First-principles data

rev-vdW-DF2//r2SCAN+rVV10 gives the reaction Sn(CF3COO)3* + CF3COOH(g) → Sn(CF3COO)4* + H* (on O) at a top Sn atom (originally bonded to 5 O) on (110) face of rutile SnO₂ without adsorbates (lateral cell area of 1.29 nm²) (remark: not checked against measurements; a state may be metastable; crowded by its periodic images; sensitive to the slab's thickness) an energy of reaction for ligand uptake of -0.30 eV.
r2SCAN+rVV10 predicts that the reaction Zr(C2H5)2* + F* + Zn(C2H5)2(g) → Zr(C2H5)3* + ZnF(C2H5)(g) at a top Zr atom (originally bonded to 6 F; already out on the surface, 6.4 Å from its lattice site) on F-terminated m-ZrO₂(1̄11) (18.0 F nm⁻²) (restructured surface, 1.33 nm² supercell) (remark: not checked against measurements; the last uptake includes an O atom's return to its site; the surface has many rebuilt forms, and lower ones may exist; the surface is metastable, as it has a lower form) has an energy of reaction for ligand uptake of 1.29 eV.
rev-vdW-DF2//r2SCAN+rVV10 predicts that the reaction Hf(CH3)2* + F* + Al(CH3)3(g) → Hf(CH3)3* + AlF(CH3)2(g) at a top Hf atom (originally bonded to 6 F) on HfF₄(1̄11) (lateral cell area of 1.78 nm²) (remark: not checked against measurements) has an energy of reaction for ligand uptake of 0.83 eV.
RPBE//r2SCAN+rVV10 gives the reaction SnH* + F* + SiH4(g) → SnH2* + SiH3F(g) at a top Sn atom (originally bonded to 6 F) on SnF₄(001) (lateral cell area of 1.65 nm²) (remark: not checked against measurements; a state may be metastable) an energy of reaction for ligand uptake of -0.85 eV.
rev-vdW-DF2//r2SCAN+rVV10 gives the reaction Al(HCOO)2* + F* + HCOOH(g) → Al(HCOO)3* + HF(g) at a top Al atom (originally bonded to 5 F) on α-AlF₃(112̄0) (lateral cell area of 1.39 nm²) (remark: not checked against measurements; a state may be metastable) an energy of reaction for ligand uptake of -0.05 eV.
RPBE//r2SCAN+rVV10 gives the reaction Al* + F* + Al(CH3)3(g) → Al(CH3)* + AlF(CH3)2(g) at a top Al atom (originally bonded to 3 F and 3 O) on F-terminated α-Al₂O₃(0001) (10.2 F/nm²) (restructured surface, 1.37 nm² supercell) (remark: not checked against measurements; a state may be metastable; the surface has many rebuilt forms, and lower ones may exist) an energy of reaction for ligand uptake of -0.35 eV.
rev-vdW-DF2//r2SCAN+rVV10 predicts that the reaction Sc(OCH3)* + F* + CH3OH(g) → Sc(OCH3)2* + HF(g) at a top Sc atom (originally bonded to 6 F) on six-coordinated surface site of ScF₃(100) (lateral cell area of 1.62 nm²) (remark: not checked against measurements) has an energy of reaction for ligand uptake of 0.47 eV.